HfO2 (hafnium oxide) (#29), substitutional lanthanum on the hafnium site paired with substitutional tantalum on the hafnium site (La_Hf–Ta_Hf), charge -3, spin 1/2, about C1 symmetry, nucleus: Hf with 7 O at 2.07 to 2.50 Å, 3.05 Å from the atom with the most spin; DD-PBE0 on HSE06 geometries (remark: hardly checked against measurements for such a metal; the electron may be partly the host's own; the isotropic part lacks core polarization); isotropic hyperfine coupling constant of ¹⁷⁷Hf 31.5 MHz; ¹⁷⁷Hf anisotropic hyperfine parameter b (A∥ = a + 2b) 4.44 MHz